Simulation summary

| Formula | Space group | Case | Theory | Remark | Result |
|---|---|---|---|---|---|
| BaPb2S3 | P-3m1 | P substituting for S (next to 3 Ba and 3 Pb), 16.7% P | DFT (PBEsol) | doubtful | total magnetization of the cell 0.225 μ_B; max. atomic spin moment ms 0.067 μ_B |
| ZrVB4 | P6/mmm | - | optB86b-vdW | - | optical reflectivity at a wavelength of 589 nm 50.30 %; n at 589 nm 2.785; extinction coefficient κ (λ = 589 nm) 2.844; n at 193 nm 2.374; extinction coefficient κ (λ = 193 nm) 1.901 |
| Zr₅Hf₃N₈ | P-1, No. 2 | S_{N} center (site 2 of 4), substituted fraction x = 1/16 | N12 | doubtful: it includes the strain energy of another functional's geometry | energy of substitution 2.36 eV |
| Pt2B | Pnnm | (010) surface, 13.9 Å film | PET-OMat-S (machine-learned potential) | - | surface formation energy 1.75 J m-2 |
| RuLiO₃ | Pnma, No. 62 | (001) slab, 5.0 Å slab | HSE06 hybrid DFT | - | electronic density of states near the Fermi level (within about 0.2 eV) 0.298 states/eV per atom |
| InPt₅ | - | thin (010)-oriented layer, ≈12 Å thick, Pt → Ni substitution at the outermost Pt sites | r2SCAN meta-GGA | doubtful | work function 4.35 eV |
| NiIr₄ | C2/m, No. 12 | Cu_{Ir} center, substituted fraction x = 1/24 | PET-OMat-S (machine-learned potential) | - | energy of substitution 0.42 eV |
| LaSb₅O₁₂ | R-3m, No. 166 | Sc_{La} center, substituted fraction x = 1/4 | DD-RSH-CAM | - | calculated widest band gap in the vicinity of the Fermi level 5.505 eV; calculated HOMO-LUMO gap 5.505 eV |
| In₄Ni₃ | C2/m, No. 12 | (110) slab, 11.6 Å slab | HISS | - | work function 4.13 eV |
| Ta2VFe | P4/mmm | (110) surface, 8.7 Å film | r2SCAN meta-GGA | - | net magnetic moment μ 0.48 μB/atom |
| Au₂Na₄AsSb | Amm2, No. 38 | neutral V_{Sb} center, 32 atoms/cell | AK13 | - | calculated widest band gap in the vicinity of the Fermi level 1.196 eV; calculated HOMO-LUMO gap 0.000 eV |
| MoCs₂Br₆ | Fm-3m, No. 225 | Se_{Br} center, substituted fraction x = 1/24 | AM05 | - | electronic density of states near the Fermi level (within about 0.4 eV) 0.376 states/eV per atom; spin polarisation of the electronic states near the Fermi level 97.61 %; total magnetization of the cell 7.001 μ_B; max. atomic spin moment ms 1.745 μ_B |
| FeCuI₄ | C2, No. 5 | Ru_{Fe} center, substituted fraction x = 1/6 | DD-PBE0 | doubtful: a missing or small moment may come from starting with too little spin, or none | total magnetization of the cell 4 μ_B |
| BaAgBiSe3 | P21/m | - | HSE06 hybrid DFT | - | calculated min. direct gap 1.553 eV |
| TiRhGe | P63/mmc | (10-10) surface, 11.2 Å film | vdW-DF3-opt1 | doubtful: it includes the strain energy of another functional's geometry | surface formation energy 2.15 J m-2 |
| In₃Te₄ | R-3m, No. 166 | - | vdW-DF-cx | - | electronic density of states near the Fermi level (within about 0.4 eV) 0.261 states/eV per atom |